Calculated properties

gas-phase reaction [Al(NH2)3]2 → 2 Al(NH2)3 by a collision-limit estimate on ωB97M(2)//PBE0-D3(BJ) (remark: not checked against measurements; a structure keeps a stray imaginary mode) → common logarithm of an upper bound on the high-pressure-limit rate constant in s⁻¹ at 200 °C -4.5, common logarithm of an upper bound on the high-pressure-limit rate constant in s⁻¹ at 300 °C -0.4, common logarithm of an upper bound on the high-pressure-limit rate constant in s⁻¹ at 400 °C 2.4
gas-phase reaction MoCl5(SMe) → MoCl5 + SMe by a collision-limit estimate on ωB97M(2)//PBE0-D3(BJ) (remark: not checked against measurements; the program warned about an electronic state) → common logarithm of an upper bound on the high-pressure-limit rate constant in s⁻¹ at 200 °C 8.4, common logarithm of an upper bound on the high-pressure-limit rate constant in s⁻¹ at 300 °C 10.1, common logarithm of an upper bound on the high-pressure-limit rate constant in s⁻¹ at 400 °C 11.2
the gas-phase reaction BF2(OH) → BF2 + OH by a collision-limit estimate on PBE0-D3(BJ) (remark: not checked against measurements) → common logarithm of an upper bound on the high-pressure-limit rate constant in s⁻¹ at 200 °C -49.3, common logarithm of an upper bound on the high-pressure-limit rate constant in s⁻¹ at 300 °C -37.5, common logarithm of an upper bound on the high-pressure-limit rate constant in s⁻¹ at 400 °C -29.2
gas-phase reaction GeCpMe3 → GeCpMe2 + Me by a collision-limit estimate on PBE0-D3(BJ) (remark: not checked against measurements) → common logarithm of an upper bound on the high-pressure-limit rate constant in s⁻¹ at 200 °C -16.8, common logarithm of an upper bound on the high-pressure-limit rate constant in s⁻¹ at 300 °C -10.6, common logarithm of an upper bound on the high-pressure-limit rate constant in s⁻¹ at 400 °C -6.3
the gas-phase reaction SbH2Me → SbH2 + Me by a collision-limit estimate on r²SCAN-D4//PBE0-D3(BJ) (remark: not checked against measurements) → common logarithm of an upper bound on the high-pressure-limit rate constant in s⁻¹ at 200 °C -6.4, common logarithm of an upper bound on the high-pressure-limit rate constant in s⁻¹ at 300 °C -2.2, common logarithm of an upper bound on the high-pressure-limit rate constant in s⁻¹ at 400 °C 0.7
gas-phase reaction [ZnCl(OEt)]2 → 2 ZnCl(OEt) by a collision-limit estimate on PBE0-D3(BJ) (remark: not checked against measurements) → common logarithm of an upper bound on the high-pressure-limit rate constant in s⁻¹ at 200 °C -0.6, common logarithm of an upper bound on the high-pressure-limit rate constant in s⁻¹ at 300 °C 2.9, common logarithm of an upper bound on the high-pressure-limit rate constant in s⁻¹ at 400 °C 5.4
gas-phase reaction Ti(CH2Ph)(NMe2)3 → Ti(NMe2)3 + CH2Ph by a collision-limit estimate on PBE0-D3(BJ) (remark: not checked against measurements) → common logarithm of an upper bound on the high-pressure-limit rate constant in s⁻¹ at 200 °C -5.4, common logarithm of an upper bound on the high-pressure-limit rate constant in s⁻¹ at 300 °C -0.9, common logarithm of an upper bound on the high-pressure-limit rate constant in s⁻¹ at 400 °C 2.2
gas-phase reaction [PbH2]2 → 2 PbH2 by a collision-limit estimate on PBE0-D3(BJ) (remark: not checked against measurements) → common logarithm of an upper bound on the high-pressure-limit rate constant in s⁻¹ at 200 °C 1.0, common logarithm of an upper bound on the high-pressure-limit rate constant in s⁻¹ at 300 °C 3.8, common logarithm of an upper bound on the high-pressure-limit rate constant in s⁻¹ at 400 °C 5.7
gas-phase reaction SiH2I2 → SiHI2 + H by a collision-limit estimate on ωB97M(2)//PBE0-D3(BJ) (remark: not checked against measurements) → common logarithm of an upper bound on the high-pressure-limit rate constant in s⁻¹ at 200 °C -23.3, common logarithm of an upper bound on the high-pressure-limit rate constant in s⁻¹ at 300 °C -16.2, common logarithm of an upper bound on the high-pressure-limit rate constant in s⁻¹ at 400 °C -11.2
gas-phase reaction Sc(dmp)3 → Sc(dmp)2 + dmp, dmp: 3-dimethylaminopropyl by a collision-limit estimate on ωB97M-V//PBE0-D3(BJ) (remark: not checked against measurements; the functionals disagree widely) → common logarithm of an upper bound on the high-pressure-limit rate constant in s⁻¹ at 200 °C -14.4, common logarithm of an upper bound on the high-pressure-limit rate constant in s⁻¹ at 300 °C -8.0, common logarithm of an upper bound on the high-pressure-limit rate constant in s⁻¹ at 400 °C -3.5
gas-phase reaction TaI3 → TaI2 + I by a collision-limit estimate on r²SCAN-D4//PBE0-D3(BJ) (remark: not checked against measurements; a ground state's spin is unsure) → common logarithm of an upper bound on the high-pressure-limit rate constant in s⁻¹ at 200 °C -20.1, common logarithm of an upper bound on the high-pressure-limit rate constant in s⁻¹ at 300 °C -13.9, common logarithm of an upper bound on the high-pressure-limit rate constant in s⁻¹ at 400 °C -9.6
gas-phase reaction BCl2(OSiMe3) → BCl2 + OSiMe3 by a collision-limit estimate on ωB97M(2)//PBE0-D3(BJ) (remark: not checked against measurements) → common logarithm of an upper bound on the high-pressure-limit rate constant in s⁻¹ at 200 °C -50.4, common logarithm of an upper bound on the high-pressure-limit rate constant in s⁻¹ at 300 °C -38.1, common logarithm of an upper bound on the high-pressure-limit rate constant in s⁻¹ at 400 °C -29.5
gas-phase reaction SeI → Se + I by a collision-limit estimate on ωB97M(2)//PBE0-D3(BJ) (remark: not checked against measurements; spin-orbit coupling is treated only roughly) → common logarithm of an upper bound on the high-pressure-limit rate constant in s⁻¹ at 200 °C -6.2, common logarithm of an upper bound on the high-pressure-limit rate constant in s⁻¹ at 300 °C -2.6, common logarithm of an upper bound on the high-pressure-limit rate constant in s⁻¹ at 400 °C 0.0
gas-phase reaction Sc(iPrCp)3 → Sc(iPrCp)2 + iPrCp by a collision-limit estimate on ωB97M-V//PBE0-D3(BJ) (remark: not checked against measurements) → common logarithm of an upper bound on the high-pressure-limit rate constant in s⁻¹ at 200 °C -10.8, common logarithm of an upper bound on the high-pressure-limit rate constant in s⁻¹ at 300 °C -5.0, common logarithm of an upper bound on the high-pressure-limit rate constant in s⁻¹ at 400 °C -1.0
gas-phase reaction HfMe4 → HfMe3 + Me by a collision-limit estimate on r²SCAN-D4//PBE0-D3(BJ) (remark: not checked against measurements) → common logarithm of an upper bound on the high-pressure-limit rate constant in s⁻¹ at 200 °C -16.8, common logarithm of an upper bound on the high-pressure-limit rate constant in s⁻¹ at 300 °C -10.7, common logarithm of an upper bound on the high-pressure-limit rate constant in s⁻¹ at 400 °C -6.3
gas-phase reaction TaF5(NH3) → TaF5 + NH3 by a collision-limit estimate on CCSD(T)//PBE0-D3(BJ) (remark: not checked against measurements) → common logarithm of an upper bound on the high-pressure-limit rate constant in s⁻¹ at 200 °C 2.9, common logarithm of an upper bound on the high-pressure-limit rate constant in s⁻¹ at 300 °C 5.4, common logarithm of an upper bound on the high-pressure-limit rate constant in s⁻¹ at 400 °C 7.1
gas-phase reaction Mg(vinyl)Cl → MgCl + vinyl by a collision-limit estimate on ωB97M(2)//PBE0-D3(BJ) (remark: not checked against measurements) → common logarithm of an upper bound on the high-pressure-limit rate constant in s⁻¹ at 200 °C -14.4, common logarithm of an upper bound on the high-pressure-limit rate constant in s⁻¹ at 300 °C -8.8, common logarithm of an upper bound on the high-pressure-limit rate constant in s⁻¹ at 400 °C -4.8
gas-phase reaction Ru(tfac)3 → Ru(tfac)2 + tfac, tfac: trifluoroacetylacetonato by a collision-limit estimate on r²SCAN-D4//PBE0-D3(BJ) (remark: not checked against measurements) → common logarithm of an upper bound on the high-pressure-limit rate constant in s⁻¹ at 200 °C -16.1, common logarithm of an upper bound on the high-pressure-limit rate constant in s⁻¹ at 300 °C -9.5, common logarithm of an upper bound on the high-pressure-limit rate constant in s⁻¹ at 400 °C -4.9
gas-phase reaction Si(OMe)3(iPr-amd) → Si(OMe)3 + iPr-amd, iPr-amd: N,N'-diisopropylacetamidinato by a collision-limit estimate on PBE0-D3(BJ) (remark: not checked against measurements) → common logarithm of an upper bound on the high-pressure-limit rate constant in s⁻¹ at 200 °C -22.9, common logarithm of an upper bound on the high-pressure-limit rate constant in s⁻¹ at 300 °C -15.1, common logarithm of an upper bound on the high-pressure-limit rate constant in s⁻¹ at 400 °C -9.7
the gas-phase reaction Hf(OMe)4(SMe2) → Hf(OMe)4 + Me2S by a collision-limit estimate on ωB97M-V//PBE0-D3(BJ) (remark: not checked against measurements) → common logarithm of an upper bound on the high-pressure-limit rate constant in s⁻¹ at 200 °C 13.0
gas-phase reaction Cu(dmap) → Cu + dmap, dmap: 1-dimethylamino-2-propoxo by a collision-limit estimate on ωB97M-V//PBE0-D3(BJ) (remark: not checked against measurements) → common logarithm of an upper bound on the high-pressure-limit rate constant in s⁻¹ at 200 °C -16.4, common logarithm of an upper bound on the high-pressure-limit rate constant in s⁻¹ at 300 °C -10.5, common logarithm of an upper bound on the high-pressure-limit rate constant in s⁻¹ at 400 °C -6.4
gas-phase reaction Fe(C6H6)(cod) → Fe(C6H6) + cod, cod: 1,5-cyclooctadiene by a collision-limit estimate on PBE0-D3(BJ) (remark: not checked against measurements; the functionals disagree widely) → common logarithm of an upper bound on the high-pressure-limit rate constant in s⁻¹ at 200 °C -1.2, common logarithm of an upper bound on the high-pressure-limit rate constant in s⁻¹ at 300 °C 2.7, common logarithm of an upper bound on the high-pressure-limit rate constant in s⁻¹ at 400 °C 5.3
gas-phase reaction Hf(allyl)(NMe2)3 → Hf(NMe2)3 + allyl by a collision-limit estimate on CCSD(T)//PBE0-D3(BJ) (remark: not checked against measurements; the program warned about an electronic state) → common logarithm of an upper bound on the high-pressure-limit rate constant in s⁻¹ at 200 °C -12.4, common logarithm of an upper bound on the high-pressure-limit rate constant in s⁻¹ at 300 °C -6.8, common logarithm of an upper bound on the high-pressure-limit rate constant in s⁻¹ at 400 °C -3.0
the gas-phase reaction Fe(mmp)3 → Fe(mmp)2 + mmp, mmp: 1-methoxy-2-methyl-2-propoxo by a collision-limit estimate on PBE0-D3(BJ) (remark: not checked against measurements) → common logarithm of an upper bound on the high-pressure-limit rate constant in s⁻¹ at 200 °C -6.4, common logarithm of an upper bound on the high-pressure-limit rate constant in s⁻¹ at 300 °C -1.5, common logarithm of an upper bound on the high-pressure-limit rate constant in s⁻¹ at 400 °C 1.9